Compound; System; Theory; Force pulling the N back (at 40.11 fs) [eV/Å]; Force pulling the N back (at 51.81 fs) [eV/Å]
single free-standing layer of hexagonal BN; recoil ejection of N from the surface, 4.06 nm² slab at 0 K, outermost N with 3 bonds to substrate B, launched at 20.66 eV along the outward normal, single run; r2SCAN molecular dynamics; 0.66; 0.25